DFT results

* bare Ru(0001), reaction Hf(OtBu)4 → C16H35HfO4* + H* (by C-H scission; Hf(OtBu)4 = tetrakis(tert-butoxo)hafnium), 1.57 nm² cell: r²SCAN+rVV10 Bader charge on the reacting Ru atom in the transition state 0.06 e, Bader charge on the reacting C atom in the transition state -0.17 e, Bader charge on the reacting H atom in the transition state -0.03 e